DFT results

HSE06 ΔSCF on r2SCAN geometries run on monoclinic Ga2O3, F_O defect, charge +1, on the O site with 3 Ga at 1.84 to 1.94 Å, atom: O with 4 Ga at 1.90 to 2.06 Å, 2.7 Å from the defect (remark: such values missed their lab check) finished: O 1s XPS chemical shift vs. the equivalent site in the defect-free crystal = 0.66 eV, O 1s binding energy minus its site-averaged value in the defect-free lattice = 0.76 eV
ωB97M-V//ωB97X-D3(BJ) run on gaseous CoO(OH)2, name: dihydroxooxocobalt (remark: not checked against measurements; spin-contaminated) finished: VDE of the anion = 3.92 eV
HSE06 + transition-state theory with r2SCAN prefactors run on H_i defect in amorphous In-Ga-Zn oxide, cation ratio In:Ga:Zn = 2:3:1, mean over samples (remark: a learned potential made the glass; the activation energy is too high, to judge by measurements) finished: Arrhenius Ea of defect diffusivity D, charge +1, 100–400 °C = 1.32 eV
LAK on r2SCAN geometries run on amorphous InGaZnO4 (cooled at 270 K/ps), O atom (neighbours Zn at 1.96 Å (which has 4 O), Zn at 1.97 Å (3 O), Ga at 2.11 Å (5 O), In at 2.19 Å (6 O); 3.38 Å from the defect) at an O vacancy holding one H (charge -1; as H on metal; the missing O was bonded to 1 In, 1 Ga and 2 Zn; nearest metals Ga at 1.9 Å, Zn at 2.1 Å, In at 2.3 Å, Ga at 2.4 Å and Zn at 2.5 Å) (remark: such values missed their lab check; a learned potential made the glass; metals trap two of the electrons, and in HSE06 such forms are almost never as stable as charge +1) finished: nuclear quadrupole coupling constant C_Q of ¹⁷O = 2.09 MHz, ηQ = 0.46